compound & symmetry & experiment & functional & formation energy from the elements [eV per atom] \\
\hline
4H-AlN & P63mc & AlN (hexagonal, P63mc): formation enthalpy = -318 kJ/mol (298.15 K) & r2SCAN & -1.62 \\
trigonal ScIn2N3 & P3m1 & - & r2SCAN & -0.71 \\
orthorhombic CoMn4FeN4 & Cmmm & - & r2SCAN & -0.43 \\
rhombohedral Ti4Mn6AlGe & R-3m & - & r2SCAN & -0.24 \\